With r2SCAN, we obtain for CoGdGe (Pnma) a compression modulus of 80 GPa.
Calculations on Mn2Hf (P63/mmc) with r2SCAN yield a compression modulus of 85 GPa.
With r2SCAN, we obtain for Y6PtSn2 (P-62m) a compression modulus of 66 GPa.
With r2SCAN, we obtain for Ru2NbY (Fm-3m) a compression modulus of 180 GPa.